Compound, Symmetry, System, Theory, Remark, Result, experiment
CdI2-type HfS2, -, +0.8% biaxial strain in the (0001) plane, HSE06@PBE, -, calculated E_gap 1.8 eV, unstrained HfS2 (P-3m1): band gap 1.96 eV
wurtzite AlN, P63mc, +2% uniaxial strain along [11-20], PET-MAD-S 1.6 (machine-learned potential), -, E(ε) − E(0) 4.184 meV/atom; applied uniaxial stress (σ > 0 for tension) 6.315 GPa, -
MgScAlO4, "R3m, no. 160", +1.5% biaxial strain in the (0001) plane, RPBE, -, calculated E_gap 4.2 eV, -
SnSrHf2O6, Amm2, -, PBEsol, doubtful: it includes the strain energy of another functional's geometry, heat of formation -2.9 eV atom⁻¹, -
Ta3NbTi2C6, "Pm, no. 6", +2.25% biaxial strain in the (001) plane, SevenNet-l3i5 (machine-learned potential), -, E(ε) − E(0) 16.93 meV/atom; average in-plane stress (tensile positive) 10.77 GPa, -
TiMnMoO7, "P-1, no. 2", -, r2SCAN, -, highest spin moment of any atom 2.790 μB, -
ZrS2, -, sheet, PBE, -, calculated smallest direct gap 1.695 eV, -
AlNb, "P4/mmm, no. 123", on the lattice of AlMn, WC, -, density of states N(E) averaged over approximately E_F ± 0.2 eV 0.543 states/eV per atom, -